First-principles data

The reaction O-[C3H9Si]* + Ru(EtCp)2 → O-Ru(EtCp)* + [C3H9Si]EtCp (Ru(EtCp)2 = bis(ethylcyclopentadienyl)ruthenium) at a full inhibitor layer of (dimethylamino)trimethylsilane (bound by SiMe3(NMe2) + H* → SiC3H9* + C2H7N; 2.7 per nm²), less one molecule per cell, on amorphous MoO3, OH coverage 4.1 nm⁻² (native MoOx model) (supercell area of 1.46 nm²) was studied in r2SCAN+rVV10 (remark: not checked against measurements; a lower path may exist; a structure isn't fully relaxed; from a constrained structure, not a true saddle; its electronic state is in doubt; one patch of a glass that a learned potential made), where its apparent barrier (transition state vs. separated reactants) equals 4.56 eV and its activation energy from the adsorbed state equals 5.68 eV. The reaction O-H* + MoO2(acac)2 → O-MoO2(acac)* + Hacac (MoO2(acac)2 = bis(acetylacetonato)dioxomolybdenum) at a full inhibitor layer of (dimethylamino)trimethylsilane (bound by SiMe3(NMe2) + H* → SiC3H9* + C2H7N; 2.7 per nm²), less one molecule per cell, on amorphous Al2O3 with 7.2 OH per nm² (1.11 nm² cell, gas at 10 Pa) was studied in transition-state theory on rev-vdW-DF2//r2SCAN+rVV10 (remark: not checked against measurements; crowded by its periodic images; one patch of a glass that a learned potential made; the slab has a lower form; with estimated vibrations), where its log10 of the net rate per site in s⁻¹ at 150 °C, ignoring competing reactions equals 0.2, its log10 of the net rate per site in s⁻¹ at 250 °C, ignoring competing reactions equals -0.6 and its log10 of the net rate per site in s⁻¹ at 350 °C, ignoring competing reactions equals -1.1. Within rev-vdW-DF2//r2SCAN+rVV10, HfCl4 adsorbed on a full inhibitor layer of 1,2-ethanedithiol (bound by ethanedithiol → C2H5S2* + ½ H2; 3.4 per nm²), less one molecule per cell, on clean (110) surface of tungsten (supercell area of 1.48 nm²) (remark: not checked against measurements) is found to have an adsorption energy of the intact molecule, negative when bound of -2.33 eV. Within transition-state theory on r2SCAN+rVV10, the reaction O-H* + CoCp(CO)2 → O-Co(CO)2* + CpH (CoCp(CO)2 = dicarbonyl(cyclopentadienyl)cobalt) at a full inhibitor layer of (dimethylamino)trimethylsilane (bound by SiMe3(NMe2) + H* → SiC3H9* + C2H7N; 2.8 per nm²), less one molecule per cell, on amorphous SiO2 with 4.1 OH/nm² (1.45 nm² surface unit cell, gas-phase pressure of 10 Pa) (remark: not checked against measurements; one patch of a glass that a learned potential made; the slab has a lower form; with estimated vibrations) is found to have a log10 of the net rate per site in s⁻¹ at 150 °C, ignoring competing reactions of -19.4, a log10 of the net rate per site in s⁻¹ at 250 °C, ignoring competing reactions of -15.8 and a log10 of the net rate per site in s⁻¹ at 350 °C, ignoring competing reactions of -13.3. Within HSE06-D3(BJ)//r2SCAN+rVV10, the reaction Ge-H* + MoCl5 → Ge-Cl* + MoHCl4 on H-terminated Si0.5Ge0.5(100)-(2×1) (one H per dimer atom) (supercell area of 1.22 nm²) (remark: r2SCAN+rVV10 missed its lab check on barriers; one random arrangement of the alloy) is found to have an activation energy from the adsorbed state of 0.62 eV and an apparent barrier (transition state vs. separated reactants) of -0.46 eV. Within optB88-vdW//r2SCAN+rVV10, the reaction MoOCl3* + H2 → MoHCl3(OH)* on amorphous TiO2 with 4.1 OH per nm² plus the O-MoOCl3* groups left by O-H* + MoOCl4 → O-MoOCl3* + HCl (supercell area of 1.46 nm²) (remark: not checked against measurements; one patch of a glass that a learned potential made) is found to have an activation energy from the adsorbed state of 1.79 eV, an apparent barrier (transition state vs. separated reactants) of 1.71 eV and a reaction energy before product desorption, relative to the separated reactants of 0.67 eV. Within rev-vdW-DF2//r2SCAN+rVV10, the reaction C2H5O* + H2O → EtOH + OH* at a full inhibitor layer of ethanol (bound by EtOH + OH* → C2H5O* + H2O; 4.5 per nm²) on hydroxylated ZrO2(-111) in the monoclinic phase, with 4.5 bridging OH/nm² (supercell area of 1.33 nm²) (remark: r2SCAN+rVV10 missed its lab check on layers' densities and losses) is found to have a reaction energy before product desorption, relative to the separated reactants of -0.29 eV. Within transition-state theory on r2SCAN+rVV10, the reaction Ru(acac)2(CO)2 → Ru(acac)(CO)2* + acac* (Ru(acac)2(CO)2 = bis(acetylacetonato)dicarbonylruthenium) on bare TiN(100) surface (1.78 nm² surface unit cell, gas-phase pressure of 10 Pa) (remark: this method missed its lab check on sticking probabilities; from a constrained structure, not a true saddle; the adsorbed molecule has a nearly broken bond; with estimated vibrations) is found to have a log10(ν / s⁻¹) of the reaction out of the adsorbed state at 250 °C of 10.8 and a log10 of the surface reaction rate constant relative to the adsorbed state, k in s⁻¹, T = 250 °C of -25.5. GeCl4 adsorbed on amorphous HfO2 with 6.7 OH per nm² (1.19 nm² cell, gas at 10 Pa) was studied in transition-state theory on rev-vdW-DF2//r2SCAN+rVV10 (remark: not checked against measurements; one patch of a glass that a learned potential made), where its log₁₀ of the equilibrium fractional surface coverage of the undissociated molecule at 250 °C, reactions excluded equals -5.2. Within transition-state theory on r2SCAN+rVV10, bis(ethylcyclopentadienyl)ruthenium adsorbed on a full inhibitor layer of butylsilane (bound by SiH3(nBu) → SiC4H10* + H2; 6.3 per nm²), less one molecule per cell, on clean (0001) surface of ruthenium (1.57 nm² surface unit cell, gas-phase pressure of 10 Pa) (remark: not checked against measurements; the reference layer relaxed to a lower form; with estimated vibrations) is found to have a log₁₀ of the equilibrium fractional surface coverage of the undissociated molecule at 250 °C, reactions excluded of -9.0. The reaction O-H* + HfCl4 → O-HfCl3* + HCl at a full inhibitor layer of (dimethylamino)trimethylsilane (bound by SiMe3(NMe2) + H* → SiC3H9* + C2H7N; 2.8 per nm²), less one molecule per cell, on native cobalt oxide, modelled as wurtzite CoO(0001) with 5.7 bridging OH/nm² (supercell area of 1.40 nm²) was studied in optB88-vdW//r2SCAN+rVV10 (remark: not checked against measurements; from a constrained structure, not a true saddle; the products lie above the transition state; this method nearly closes the oxide's gap), where its apparent barrier (transition state vs. separated reactants) equals -2.35 eV and its shift of the transition-state energy by the inhibitor, inhibited less uninhibited surface, each at its best site equals -0.08 eV. Within r2SCAN+rVV10, the reaction MoCl5 → MoCl4* + Cl* at a full inhibitor layer of 3-hexyne (bound by hexyne → C6H10*; 0.6 per nm²) on disordered RuO2 layer on Ru(0001), with 3.8 OH per nm² (a model of ruthenium's native oxide) (1.57 nm² cell) (remark: not checked against measurements; one patch of a glass that a learned potential made) is found to have a reaction energy before product desorption, relative to the separated reactants of -2.03 eV.